Simulation summary

We ran r²SCAN+rVV10 on a free-standing (100) film of 6 cation layers cut from antipolar orthorhombic (Pbca) Hf0.5Zr0.5O2 (indexed on a 10.0 × 5.2 × 5.1 Å cell, Hf and Zr in alternate planes, with 1 H2O taken up on each face per 27 Å² cell) (remark: not checked against measurements) and found that its energy measured from the monoclinic (P21/c) bulk and a reservoir of free H2O at 0 K is 299.0 meV per cation and its parent bulk phase energy with the monoclinic (P21/c) bulk set to zero is 21.6 meV per cation. We ran LDA on r²SCAN+rVV10 geometries on a freestanding (101)-oriented tetragonal HfO2 (P42/nmc) thin film with a thickness of 5 cation layers (indexed on a 3.6 × 3.6 × 5.2 Å cell, with 4 H2O taken up on each face per 45 Å² cell) (remark: not checked against measurements; it may have no barrier to the lower form; only metastable) and found that its energy measured from the monoclinic (P21/c) bulk and a reservoir of free H2O at 0 K is -101.7 meV per cation. We ran PBEsol on r²SCAN+rVV10 geometries on an unsupported 2-cation-layer (010) slab cleaved from ferroelectric o-ZrO2 (Pca21) (polar axis c, with 2 H2O taken up on each face per 27 Å² cell) (remark: not checked against measurements) and found that its energy measured from the monoclinic (P21/c) bulk and a reservoir of free H2O at 0 K is -64.2 meV per cation and its parent bulk phase energy with the monoclinic (P21/c) bulk set to zero is 52.3 meV per cation.